First-principles data

tetragonal MgF2(100) grown on tetragonal WSi2(001) by r2SCAN+rVV10 (remark: this method missed its lab check) => out-of-plane static εr of the film 5.36
P63mc BeO(10-10) on P4/mmm TiAl(001) by r2SCAN+rVV10 (remark: this method missed its lab check) => out-of-plane static εr of the film 6.70
SiO2(101) (P41212) grown on single-layer MoS2 by r2SCAN+rVV10 (remark: this method missed its lab check) => out-of-plane static εr of the film 4.08
orthorhombic AlGaN2(010) grown on bcc Mo(100) by r2SCAN+rVV10 (remark: this method missed its lab check) => out-of-plane static εr of the film 8.77
zircon-type ZrSiO4(110) grown on cubic Fe(110) by r2SCAN+rVV10 (remark: this method missed its lab check) => out-of-plane static εr of the film 12.4
SiO2(001) (I-42d) (distorted by relaxation) grown on cubic TaN(100) by r2SCAN+rVV10 (remark: this method missed its lab check) => out-of-plane static εr of the film 4.14
cubic SrF2(110) grown on single-layer MoSe2 by r2SCAN+rVV10 (remark: this method missed its lab check) => out-of-plane static εr of the film 6.40
Pm-3m LaAlO3(110) on Im-3m Ta(110) by r2SCAN+rVV10 (remark: this method missed its lab check) => out-of-plane static εr of the film 29.6